DFT results

monoclinic Ba₂CaMgCd₂P₂As₂ (Cm)
functional: DFT-LDA
remark: doubtful: it includes the strain energy of another functional's geometry
energy of formation: -0.86 eV/atom

orthorhombic ordered Mg₀.₅Cd₀.₅Te(110) (Pmc2₁), 7.9 Å film
functional: BLYP+D3(BJ)
electron affinity: 3.23 eV

La4As3Se (P2/c), neutral La vacancy (next to 4 As and 2 Se), 32-atom cell
functional: SOGGA
density of states within about 0.4 eV of the Fermi level: 0.201 states/eV per atom

Fe7NiB4 (Amm2), neutral Fe vacancy (site 1 of 5), 36-atom cell, from the pure elements
functional: r2SCAN+rVV10
remark: doubtful: it includes the strain energy of another functional's geometry
defect formation energy: 2.05 eV

InGa2Al3P6 (P3m1), neutral In vacancy, 48-atom cell
functional: r²SCAN
remark: doubtful: the moment doesn't fit the electron count, so bands are partly filled on this k-mesh
net spin moment of the cell: 1.157 μB
largest spin moment on one atom: 0.431 μB

Na5PuO6 (C2/m), P substituting for O (site 1 of 2), 1 in 18
functional: rVV10+U
calculated gap between filled and empty levels: 0.642 eV

CrFeNi6 (P4/mmm)
functional: GGA-PBEsol
density of states within about 0.4 eV of the Fermi level: 1.133 states/eV per atom
spin polarisation near the Fermi level: 5.95 %
largest spin moment on one atom: 2.954 μB

monoclinic Cd₂HgSe₂Te (Cm), Hg_Cd⁰ defect (next to 2 Se and 2 Te), 36-atom cell, from the pure elements
functional: GGA-PBEsol
defect formation energy: 0.59 eV

orthorhombic ScVO₃(001) (Pnma), 7.5 Å film
functional: HSE
net moment: 0.40 μB/atom

rhombohedral Nb₂CSb(11-20) (R-3m), 6.5 Å film
functional: GGA-PBEsol
surface energy: 2.11 J/m2

monoclinic Sr₂Hg₄In₂BiSb (Cm)
functional: DFT-LDA
calculated band gap: 0.00 eV

Pt4SSe4Te3 (Pm), sheet, 1 layer
functional: BEEF-vdW
remark: doubtful
ionization energy: 5.29 eV

monoclinic RuBiSb(010) (P2₁/c), 13.6 Å film
functional: SCAN+rVV10
ionization energy: 4.65 eV

AgInGa5 (P4/mmm), Pd substituting for Ag, 1 in 8
functional: HSE
density of states within about 0.4 eV of the Fermi level: 0.315 states/eV per atom

Nb5Ga3 (I4/mcm), (101) surface, 11.3 Å film
functional: GGA-PBEsol
density of states within about 0.2 eV of the Fermi level: 0.880 states/eV per atom

L12 TiCo3 (Pm-3m), Pb substituting for Ti, 1 in 8
functional: GGA-PBEsol
density of states within about 0.4 eV of the Fermi level: 1.256 states/eV per atom
spin polarisation near the Fermi level: -49.50 %
largest spin moment on one atom: 1.051 μB

monoclinic Ag₄ZnCdAl₂Te₈ (C2)
functional: r²SCAN
energy of formation: -0.33 eV/atom

cubic AuCu (Pm-3m), Pt_Au defect, 1 in 16
functional: GGA-PBEsol
density of states within about 0.4 eV of the Fermi level: 0.296 states/eV per atom

Fr2Se (Fm-3m)
functional: GAM
mean electron mass: 0.24 m_e

tetragonal ZrPd₂Si₂ (I4/mmm)
functional: GGA-PBEsol
volume: 15.6 Å³/atom

NbW3S6Se2 (P3m1), neutral W vacancy (site 3 of 3), 48-atom cell
functional: r2SCAN-L
density of states within about 0.4 eV of the Fermi level: 0.367 states/eV per atom

RhCo₃Pt, (11-20) slab, about 8 Å thick, with Ir for the outermost Rh
functional: GGA-PBEsol
net moment: 1.18 μB/atom

triclinic Sr₂Mg₂Sb₃ (P-1), V_Sb⁰ defect (3-fold site), 28-atom cell
functional: r²SCAN
net spin moment of the cell: 1 μB
largest spin moment on one atom: 0.172 μB

hexagonal La₅Sb₃Br (P6₃/mcm), V_Br⁰ defect, 36-atom cell
functional: r²SCAN
mean outward shift of the defect site's first shell of neighbours: -0.103 Å
largest shift of a host atom: 0.115 Å

KCaSbI6 (P312)
functional: HSEsol
calculated smallest direct gap: 3.205 eV

vacancy-ordered double perovskite Rb₂HfCl₆, Hᵢ⁰ defect, 36-atom cell
functional: r²SCAN
net spin moment of the cell: 1 μB
largest spin moment on one atom: 0.264 μB

RuS (P4/nmm), sheet, 4 layers
functional: rVV10
work function: 4.85 eV

tetragonal ZnCdHg₂Te₄ (P-42m)
functional: Stillinger-Weber (force field)
shear modulus (Hill average): 17.30 GPa
Young's modulus (Hill average): 46.01 GPa
highest zone-centre vibration of the computed cell: 248.9 cm⁻¹
energy of mixing from ZnHg3Te4 and ZnCd3Te4 in the P-43m structure: -0.065 meV/atom
Poisson's ratio (Hill average): 0.330
longitudinal speed of sound in a polycrystal: 3.123 km/s

tetragonal Fe₂Co(110) (I4/mmm), 4.0 Å film
functional: GGA-PBEsol
density of states within about 0.2 eV of the Fermi level: 0.972 states/eV per atom
spin polarisation near the Fermi level: -58.11 %
largest spin moment on one atom: 2.704 μB

monoclinic Hf₂Ta₂TeS₃Se₄ (Cm)
functional: rev-vdW-DF2
density of states within about 0.4 eV of the Fermi level: 0.397 states/eV per atom
energy of mixing from HfTaS2Se2 and HfTaTe2Se2 in the P2/m structure: 5.701 meV/atom

cubic V₆RhSi (Pm-3)
functional: GGA-PBEsol
density of states within about 0.4 eV of the Fermi level: 1.132 states/eV per atom

beta-NaFeO2-type LiInS₂(100), 3.4 Å film
functional: HSE
calculated band gap: 3.53 eV
experiment: bulk LiInS2 (orthorhombic, Pna21): band gap 3.57 eV (direct)